Calculated properties

## Ti2Ag (space group I4/mmm), -1.5% uniaxial strain along [001]
HSE results
remark: without LO-TO splitting
highest-frequency Γ mode without LO–TO splitting: 314 cm^-1

## wurtzite-kesterite Ag₂ZnSnS₄
r²SCAN results
remark: without LO-TO splitting
highest-frequency Γ mode without LO–TO splitting: 352 cm^-1

## AgCuCdSiTe₄ (space group No. 82)
r²SCAN results
remark: without LO-TO splitting
highest-frequency Γ mode without LO–TO splitting: 344 cm^-1

## CuHg₂GaSe₄ (space group No. 82)
GAM results
remark: without LO-TO splitting
highest-frequency Γ mode without LO–TO splitting: 206 cm^-1

## Nb₅Ni (space group No. 65), at 20 gigapascals
GGA-PBEsol results
remark: without LO-TO splitting
highest-frequency Γ mode without LO–TO splitting: 293 cm^-1

## V₂Fe (space group No. 164), at 7.5 gigapascals
MACE-MPA-0 (machine-learned potential) results
remark: without LO-TO splitting
highest-frequency Γ mode without LO–TO splitting: 305 cm^-1

## Ba2YAg5S6 (space group C2/m), +0.5% biaxial strain in the (010) plane
GGA-PBEsol results
remark: without LO-TO splitting
highest-frequency Γ mode without LO–TO splitting: 325 cm^-1

## In3AuAs4 (space group I-42m)
r²SCAN results
remark: without LO-TO splitting
highest-frequency Γ mode without LO–TO splitting: 212 cm^-1

## SnBr₂ (space group No. 12), at 8 gigapascals
r2SCAN+rVV10 results
remark: without LO-TO splitting
highest-frequency Γ mode without LO–TO splitting: 186 cm^-1

## SrCaO₂ (space group No. 123), at 4 gigapascals
r²SCAN results
remark: without LO-TO splitting
highest-frequency Γ mode without LO–TO splitting: 404 cm^-1

## Ga₃AsSb₂ (space group No. 156)
PET-OMAD-S (machine-learned potential) results
remark: without LO-TO splitting
highest-frequency Γ mode without LO–TO splitting: 243 cm^-1

## hexagonal GeSb₄Te₇, +1.5% [11-20] uniaxial strain
rVV10 results
remark: without LO-TO splitting
highest-frequency Γ mode without LO–TO splitting: 157 cm^-1

## zincblende CdSe (space group No. 216), (110) biaxial strain, ε∥ = -3%, ε⊥ = 0
GGA-PBEsol results
remark: without LO-TO splitting
highest-frequency Γ mode without LO–TO splitting: 188 cm^-1
measured: unstrained CdSe (zincblende, F-43m): zone-centre TO phonon 169 cm⁻¹ (300 K)

## GeS₂ (space group No. 58)
vdW-DF2 results
remark: without LO-TO splitting
highest-frequency Γ mode without LO–TO splitting: 417 cm^-1

## WCo₈ (space group No. 139)
PET-OMat-S (machine-learned potential) results
remark: without LO-TO splitting
highest-frequency Γ mode without LO–TO splitting: 264 cm^-1

## PtNO2F6 (space group Cmmm), at 1 GPa
rVV10 results
remark: without LO-TO splitting
highest-frequency Γ mode without LO–TO splitting: 2314 cm^-1

## L12 VPt₃, -3% [001] uniaxial strain
GGA-PBEsol results
remark: without LO-TO splitting
highest-frequency Γ mode without LO–TO splitting: 197 cm^-1

## Ni2AuSn2 (space group P3m1), at 6 GPa
MACE-MPA-0 (machine-learned potential) results
remark: without LO-TO splitting
highest-frequency Γ mode without LO–TO splitting: 241 cm^-1

## LaYSeTe (space group No. 160)
PET-MAD-S 1.6 (machine-learned potential) results
remark: without LO-TO splitting
highest-frequency Γ mode without LO–TO splitting: 181 cm^-1

## Mg₂Cd₄S₃Se₃ (space group No. 156)
PET-MAD-S 1.6 (machine-learned potential) results
remark: without LO-TO splitting
highest-frequency Γ mode without LO–TO splitting: 371 cm^-1

## CaZrO₃ (space group No. 161)
GGA-PBEsol results
remark: without LO-TO splitting
highest-frequency Γ mode without LO–TO splitting: 761 cm^-1

## TaTi3S4Se4 (space group P3m1), on the lattice of TaMo3S4Se4
rVV10 results
remark: without LO-TO splitting
highest-frequency Γ mode without LO–TO splitting: 382 cm^-1

## InGaAl₂O₆ (space group No. 148), +0.5% [0001] uniaxial strain
r²SCAN results
remark: without LO-TO splitting
highest-frequency Γ mode without LO–TO splitting: 709 cm^-1

## Cs2Ti2O5 (space group C2/m)
SevenNet-0 (machine-learned potential) results
remark: without LO-TO splitting
highest-frequency Γ mode without LO–TO splitting: 886 cm^-1

## SnGe2Pb2 (space group Cm)
PET-MAD-S 1.6 (machine-learned potential) results
remark: without LO-TO splitting
highest-frequency Γ mode without LO–TO splitting: 240 cm^-1

## ZnBiS2I (space group C2/m)
HSE results
remark: without LO-TO splitting
highest-frequency Γ mode without LO–TO splitting: 321 cm^-1

## chalcopyrite AgGaTe₂, -2.25% [110] uniaxial strain
MACE-MPA-0 (machine-learned potential) results
remark: without LO-TO splitting
highest-frequency Γ mode without LO–TO splitting: 185 cm^-1

## NbRhAg2 (space group P4/mmm)
GGA-PBEsol results
remark: without LO-TO splitting
highest-frequency Γ mode without LO–TO splitting: 221 cm^-1

## Sn₂SiC (space group No. 156), +2% [0001] uniaxial strain
GGA-PBEsol results
remark: without LO-TO splitting
highest-frequency Γ mode without LO–TO splitting: 516 cm^-1

## Si₆GeCSn₄ (space group No. 5), +1.2% (001) biaxial strain
PET-MAD-S 1.6 (machine-learned potential) results
remark: without LO-TO splitting
highest-frequency Γ mode without LO–TO splitting: 581 cm^-1

## ScAuF₄ (space group No. 123)
GGA-PBEsol results
remark: without LO-TO splitting
highest-frequency Γ mode without LO–TO splitting: 449 cm^-1

## YPt₂Cu (space group No. 123), keeping the YPt₂Pd lattice
N12 results
remark: without LO-TO splitting
highest-frequency Γ mode without LO–TO splitting: 201 cm^-1